When Cl substituting for Si at the (114)[1-10] symmetric tilt grain boundary in C11b WSi2 (substituting on the most compressed Si site, one solute atom per 0.82 nm²) is calculated with DFT (r2SCAN) (remark: not checked against measurements; the solute relaxes over 1 Å off that site), the segregation energy from a substitutional site in bulk WSi2 (negative if bound) is -0.43 eV.